Calculated properties

[ωB97M-V//ωB97X-D3(BJ)] homogeneous gas reaction TiCl4 + SiH2 → Ti(SiH2Cl)Cl3 (bond insertion) (remark: this method missed its lab check on transition metals' reaction enthalpies): H(products) − H(reactants) at 298 K = -163.3 kJ mol⁻¹, Δ_rG(100 °C, 1 bar) = -112.8 kJ mol⁻¹, Δ_rG(200 °C, 1 bar) = -98.0 kJ mol⁻¹, Δ_rG(300 °C, 1 bar) = -83.0 kJ mol⁻¹, Δ_rG(400 °C, 1 bar) = -68.1 kJ mol⁻¹
[PW6B95-D3(BJ)//ωB97X-D3(BJ)] gas-phase ligand exchange Al(CH3CH(CH3)O)(CH3)2 + AlH3 → AlH(CH3CH(CH3)O)(CH3) + AlH2(CH3) (remark: not checked against measurements): H(products) − H(reactants) at 298 K = -0.5 kJ mol⁻¹
[r2SCAN+rVV10//PBE0-D3(BJ)] the gas-phase reaction Al(EtCp) → Al(CH3) + cyclo[C(CH2)CHCHCHCH] (remark: not checked against measurements): 298 K enthalpy of reaction = 265.0 kJ mol⁻¹
[PBE0-D3(BJ)//ωB97X-D3(BJ)] gas-phase conversion of SiH(CH3)3 to Si(CH3)3(OCH3) via protonolysis by CH3OH with release of H2: H(products) − H(reactants) at 298 K = -89.7 kJ mol⁻¹
[r2SCAN-D4//ωB97X-D3(BJ)] the gas-phase oxidative addition Ir(C2H4)(acac) + H2O → IrH(C2H4)(acac)(OH), acac: acetylacetonate (remark: the same calculation in ωB97M-V missed its lab check on transition metals' reaction enthalpies): H(products) − H(reactants) at 298 K = -134.0 kJ mol⁻¹
[PBE0-D3(BJ)//ωB97X-D3(BJ)] the gas-phase ligand exchange HfF4 + AlCl3 → HfClF3 + AlCl2F (remark: not checked against measurements): H(products) − H(reactants) at 298 K = -0.7 kJ mol⁻¹
[PBE0-D3(BJ)] gas-phase reaction SnCl3(OEt) → SnCl3(OH) + C2H4 (remark: not checked against measurements): molar enthalpy of reaction, Δ_rH_m, at 298 K = 71.6 kJ mol⁻¹, ΔS_rxn at 298 K and 1 bar = 171 J/(mol K)
[CCSD(T)//PBE0-D3(BJ)] gas-phase reaction SiBr3CH3 → SiBr3 + CH3 (remark: not checked against measurements): 298 K enthalpy of reaction = 378.0 kJ mol⁻¹